Computed values

With r2SCAN+D3(BJ)-ATM, we obtain for a neutral v(Sc) center (12-fold site) in intermetallic Mg3Sc4Rh (space group #123) (32 atoms per supercell) (remark: doubtful) a total magnetic moment per cell of 1.798 Bohr magnetons.

Calculations on a neutral v(I) center in a sheet of Ca2MnI6 (calcium manganese iodide) (36 atoms per supercell) with DFT (LDA) yield a total magnetic moment per cell of 19 Bohr magnetons and a largest local magnetic moment (spin contribution) of 4.175 Bohr magnetons.

With r2SCAN+rVV10, we obtain for a Bi(Te) center in a sheet of STeW (1 out of 12) a total magnetic moment per cell of 1 Bohr magnetons and a largest local magnetic moment (spin contribution) of 0.179 Bohr magnetons.

Calculations on a Ni(V) center in Rb2LiVF6 (rubidium lithium vanadium fluoride) (space group #225) (1 out of 4) with DFT-PBEsol (remark: doubtful: two programs disagree under PBEsol) yield a total magnetic moment per cell of 3 Bohr magnetons and a largest local magnetic moment (spin contribution) of 1.655 Bohr magnetons.

Calculations on Al substituting for Ge (site 1 of 2) in LaGe2TaO8 (space group I-4) (1 in 4) with TM yield a total magnetic moment per cell of 0.974 Bohr magnetons and a largest local magnetic moment (spin contribution) of 0.200 Bohr magnetons.

Calculations on a neutral v(Mo) center in copper(II) molybdate (space group #63) (36 atoms per supercell) with r2SCAN+rVV10 yield a total magnetic moment per cell of 10 Bohr magnetons and a largest local magnetic moment (spin contribution) of 0.968 Bohr magnetons.

Calculations on a neutral v(As) center (site 3 of 5) in ordered Ga0.125Al0.875As (space group #38) (64 atoms per supercell) with TASK yield a total magnetic moment per cell of 1 Bohr magnetons and a largest local magnetic moment (spin contribution) of 0.080 Bohr magnetons.

With HSE06+D3(BJ), we obtain for a Li(Ge) center in germanium(IV) sulfide (space group #137) (1 out of 8) (remark: doubtful: the k-mesh, or the interpolation on it, may be too coarse) a total magnetic moment per cell of 1 Bohr magnetons and a largest local magnetic moment (spin contribution) of 0.103 Bohr magnetons.

Calculations on a neutral H(i) center in BaCoO2 (barium cobalt oxide) (space group #152) (36 atoms per supercell) with vdW-DF2 yield a total magnetic moment per cell of 26 Bohr magnetons and a largest local magnetic moment (spin contribution) of 2.497 Bohr magnetons.

With PBEsol+D3(BJ), we obtain for Bi substituting for Se in β-GaSe (space group P63/mmc) (1 in 16) (remark: doubtful) a total magnetic moment per cell of 0.356 Bohr magnetons and a largest local magnetic moment (spin contribution) of 0.071 Bohr magnetons.

Calculations on a neutral v(H) center (site 2 of 3) in H3ILiN (space group #4) (48 atoms per supercell) with r2SCAN+D3(BJ) yield a total magnetic moment per cell of 1 Bohr magnetons.

Calculations on a neutral Am vacancy in AmOBr (space group P4/nmm) (24-atom cell) with LDA+U yield a total magnetic moment per cell of 39 Bohr magnetons and a largest local magnetic moment (spin contribution) of 5.230 Bohr magnetons.

With DFT (r2SCAN), we obtain for a Mn(Si) center (site 2 of 5) in 15R-silicon carbide (1 out of 20) a total magnetic moment per cell of 3 Bohr magnetons and a largest local magnetic moment (spin contribution) of 2.865 Bohr magnetons.

With PBEsol+D3, we obtain for a Ge(B) center in Al2AsBP2 (space group #119) (1 out of 5) (remark: doubtful) a total magnetic moment per cell of 0.170 Bohr magnetons and a largest local magnetic moment (spin contribution) of 0.016 Bohr magnetons.

With DFT (r2SCAN), we obtain for Bi substituting for Hg in AgCuHgSiSe4 (space group I-4) (1 in 4) (remark: doubtful: the moment doesn't fit the electron count, so bands are partly filled on this k-mesh) a total magnetic moment per cell of 0.544 Bohr magnetons and a largest local magnetic moment (spin contribution) of 0.194 Bohr magnetons.

Calculations on a Ge(P) center (site 1 of 3) in ordered Ga0.4Al0.6P (space group #119) (1 out of 25) with DSH (remark: doubtful) yield a total magnetic moment per cell of 1 Bohr magnetons.

Calculations on a Mn(Cd) center in chalcopyrite cadmium silicon arsenide (1 out of 8) with DFT (r2SCAN) yield a total magnetic moment per cell of 5 Bohr magnetons and a largest local magnetic moment (spin contribution) of 4.374 Bohr magnetons.

With DFT (r2SCAN), we obtain for a neutral v(O) center (3-fold site) in AgCuFe2O4 (silver copper iron oxide) (space group #187) (32 atoms per supercell) a total magnetic moment per cell of 38.03 Bohr magnetons and a largest local magnetic moment (spin contribution) of 4.049 Bohr magnetons.

With r2SCAN+D3(BJ)-ATM, we obtain for In substituting for Si in Mg2SiO4 (space group P-3m1) (25% In) a total magnetic moment per cell of 1 Bohr magnetons and a largest local magnetic moment (spin contribution) of 0.270 Bohr magnetons.

With hybrid DFT (HSE06), we obtain for a Cd(In) center (site 1 of 3) in In3GaAl3N7 (indium gallium aluminum nitride) (space group #8) (1 out of 6) (remark: doubtful) a total magnetic moment per cell of 0.000 Bohr magnetons and a largest local magnetic moment (spin contribution) of 0.211 Bohr magnetons.

Calculations on a Cl(O) center (site 3 of 4) in Ba2VO4 (barium vanadium oxide) (space group #14) (1 out of 16) with DFT (r2SCAN) yield a total magnetic moment per cell of 5 Bohr magnetons and a largest local magnetic moment (spin contribution) of 1.323 Bohr magnetons.

With DFT-PBEsol, we obtain for Ti substituting for Sc in Sc2S2Se (space group Immm) (1 in 18) (remark: doubtful: the cell isn't fully relaxed) a total magnetic moment per cell of 0.254 Bohr magnetons and a largest local magnetic moment (spin contribution) of 0.136 Bohr magnetons.

With DFT (r2SCAN), we obtain for a neutral Ta(Li) center in LiSr3TaO6 (lithium strontium tantalum oxide) (space group #167) (44 atoms per supercell) a total magnetic moment per cell of 1.998 Bohr magnetons and a largest local magnetic moment (spin contribution) of 0.896 Bohr magnetons.

Calculations on Ni substituting for Rh in a sheet of RhSbS3 (1 in 8) with DFT (r2SCAN) (remark: doubtful: the moment doesn't fit the electron count, so bands are partly filled on this k-mesh) yield a total magnetic moment per cell of 1.5 Bohr magnetons and a largest local magnetic moment (spin contribution) of 1.347 Bohr magnetons.